CoPdZrSi2 (C2) by GAM (remark: doubtful: it includes the strain energy of another functional's geometry) → formation enthalpy -0.81 eV per atom
Mg8Pt4Pd2ZnIn (P2/m) by LDA (remark: doubtful: it includes the strain energy of another functional's geometry) → formation enthalpy -0.65 eV per atom
AsPTe3 (P21/m) by optB88-vdW (remark: doubtful: it includes the strain energy of another functional's geometry) → formation enthalpy 0.13 eV per atom
TaGe2 (P6222) by r²SCAN+rVV10 → formation enthalpy -0.24 eV per atom
intermetallic ZrAg3 (Pm-3m) by HSE06 (remark: doubtful: it includes the strain energy of another functional's geometry) → formation enthalpy 0.27 eV per atom
HKNaP (P3m1) by r²SCAN → formation enthalpy -0.42 eV per atom
HfPtSe2Te2 (C2/m) by rev-vdW-DF2 → formation enthalpy -0.66 eV per atom
Cs2Rb2NiPdSe4 (Pmm2) by r²SCAN+rVV10 → formation enthalpy -1.00 eV per atom
AlBiInP (P3m1) by PBEsol → formation enthalpy -0.06 eV per atom
NbWMoS6 (P3m1) by r²SCAN+D3(BJ) → formation enthalpy -1.10 eV per atom
lithium vanadium selenide (LiVSe2) (R3m) by HSE06 → formation enthalpy -1.03 eV per atom
intermetallic Pt3Ni3Cd2 (Pmmm) by PBEsol → formation enthalpy -0.06 eV per atom